Q: What does r²SCAN give for Th3Pd4 [R-3]?
A: The shear modulus is 19.7 GPa, the Young's modulus is 55.7 GPa, the Poisson ratio is 0.42, the density is 11.7 g/cm³, the hydrostatic bulk modulus is 109 GPa and the universal anisotropy index is 0.30.

Q: What does r²SCAN give for Rh1 Si3 Sr2 [No. 69]?
A: The shear modulus is 39.6 GPa, the Young's modulus is 99.6 GPa, the Poisson ratio is 0.26, the density is 4.35 g/cm³, the hydrostatic bulk modulus is 65.4 GPa and the universal anisotropy index is 0.38.

Q: What does r²SCAN give for Cs1 Cu5 S3 [No. 51]?
A: The shear modulus is 16.5 GPa, the Young's modulus is 43.7 GPa, the Poisson ratio is 0.32, the density is 5.39 g/cm³, the hydrostatic bulk modulus is 39.0 GPa and the universal anisotropy index is 1.3.

Q: What does r²SCAN+rVV10 give for Nb1 Se6 Zr2 [No. 12]?
A: The shear modulus is 18.3 GPa, the Young's modulus is 47.0 GPa, the Poisson ratio is 0.28, the density is 5.55 g/cm³, the hydrostatic bulk modulus is 30.2 GPa and the universal anisotropy index is 8.7.

Q: What does r²SCAN+rVV10 give for Br11 Pa1 [No. 2]?
A: The shear modulus is 4.6 GPa, the Young's modulus is 12.2 GPa, the Poisson ratio is 0.32, the density is 4.33 g/cm³, the hydrostatic bulk modulus is 11.1 GPa and the universal anisotropy index is 2.5.

Task: estimate the r²SCAN result for As4 Ni3 Pd1 Ti1 Zr2 [No. 6].
Answer: shear modulus 65.7 GPa, Young's modulus 171 GPa, Poisson ratio 0.30, density 7.60 g/cm³, hydrostatic bulk modulus 142 GPa and universal anisotropy index 0.12

Task: estimate the r²SCAN result for CaIrZn11 [C2/m].
Answer: shear modulus 41.6 GPa, Young's modulus 109 GPa, Poisson ratio 0.31, density 7.89 g/cm³, hydrostatic bulk modulus 94.5 GPa and universal anisotropy index 0.73

Q: What does r²SCAN+U+rVV10 give for MgCr2F12 [P-1]?
A: The shear modulus is 19.5 GPa, the Young's modulus is 47.0 GPa, the Poisson ratio is 0.20, the density is 3.35 g/cm³, the hydrostatic bulk modulus is 24.8 GPa and the universal anisotropy index is 0.59.

Task: estimate the r²SCAN+rVV10 result for Ni1 Pt5 Se12 [No. 12].
Answer: shear modulus 25.8 GPa, Young's modulus 65.0 GPa, Poisson ratio 0.26, density 8.52 g/cm³, hydrostatic bulk modulus 29.3 GPa and universal anisotropy index 4.4

Q: What does r²SCAN give for Ca3 Ga1 Mg2 [No. 65]?
A: The shear modulus is 17.8 GPa, the Young's modulus is 44.7 GPa, the Poisson ratio is 0.26, the density is 2.32 g/cm³, the hydrostatic bulk modulus is 30.5 GPa and the universal anisotropy index is 2.6.

Task: estimate the r²SCAN result for Y2Pd5Si2 [P4/mmm].
Answer: shear modulus 57.8 GPa, Young's modulus 152 GPa, Poisson ratio 0.32, density 8.29 g/cm³, hydrostatic bulk modulus 140 GPa and universal anisotropy index 0.38

Task: estimate the r²SCAN+rVV10 result for Se6 Sn5 Sr1 [No. 12].
Answer: shear modulus 22.6 GPa, Young's modulus 59.2 GPa, Poisson ratio 0.31, density 5.78 g/cm³, hydrostatic bulk modulus 50.9 GPa and universal anisotropy index 6.7